DFT results

Within HSE06, a neutral missing Se atom (v_Se) (3-fold site) in Ti4MnSe8 [I-4m2, tetragonal] (vs. pure elements, 26 atoms/cell) (remark: doubtful: it includes the strain energy of another functional's geometry) is found to have an E_f of 1.83 eV. Within rev-vdW-DF2, a neutral missing N atom (v_N) (site 1 of 7) in Ga3Al5N7As [Cm, monoclinic] (vs. pure elements, 32 atoms/cell) (remark: doubtful: it includes the strain energy of another functional's geometry) is found to have an E_f of 5.16 eV. A neutral missing Sc atom (v_Sc) (16-fold site) in Sc3Ni7B2 [C2/m, monoclinic] (vs. pure elements, 36 atoms/cell) was studied in LDA (remark: doubtful: it includes the strain energy of another functional's geometry), where its E_f equals 2.21 eV. A neutral vanadium-on-Ga antisite in V5Ga2C3 [R-3m, rhombohedral] (vs. pure elements, 40 atoms/cell) was studied in r²SCAN+SOC (remark: doubtful: it includes the strain energy of another functional's geometry), where its E_f equals 1.03 eV. A neutral missing Sr atom (v_Sr) in Sr4YSe5 [I4/m, tetragonal] (vs. pure elements, 30 atoms/cell) was studied in PET-OMat-S (machine-learned potential), where its E_f equals 1.45 eV. Within PBEsol, neutral interstitial H (H_i) in Ti6Co5 [Cmmm, orthorhombic] (Ti-rich limit, 33-atom supercell) is found to have an E_f of -0.47 eV. A neutral N-on-As antisite (N_As) in Ti3CAsN [P-3m1, trigonal] (vs. pure elements, 48 atoms/cell) was studied in r²SCAN+SOC (remark: doubtful: it includes the strain energy of another functional's geometry), where its E_f equals 0.32 eV. A neutral C interstitial in WPt12 [Im-3] (26-atom cell, W-rich) was studied in OFR2 (remark: doubtful: it includes the strain energy of another functional's geometry), where its E_f equals 1.68 eV. Within BEEF-vdW, a neutral Y-on-Cu antisite (Y_Cu) in Y3CuO [Cmcm, orthorhombic] (vs. pure elements, 30 atoms/cell) (remark: doubtful: it includes the strain energy of another functional's geometry) is found to have an E_f of 2.34 eV. A neutral Li vacancy (11-fold site) in hexagonal Li3Sb [P63/mmc] (under +2.4% of biaxial strain in the (0001) plane, 24-atom cell, Sb-rich) was studied in PET-OMat-S+D3(BJ) (machine-learned potential), where its E_f equals 0.84 eV. Within r²SCAN, a neutral missing Al atom (v_Al) (next to 8 Al and 4 Ta) in TiTaAl4 [I-4m2, tetragonal] (vs. pure elements, 24 atoms/cell) is found to have an E_f of 1.70 eV. A neutral Ga-on-In antisite (Ga_In) (next to 4 P) in In3GaP2Sb2 [R3m, rhombohedral] (vs. pure elements, 32 atoms/cell) was studied in PBEsol, where its E_f equals 0.00 eV.